- one Li atom on free-standing monolayer 1H-MoS2 with two neighbouring empty S columns, where it lands: r²SCAN+rVV10 Bader charge of Li 0.92 e, Hirshfeld spin moment of Li 0.00 Bohr magnetons, M_tot 1 Bohr magnetons, minimum Li–S separation 2.50 Å, minimum Li–Mo separation 2.95 Å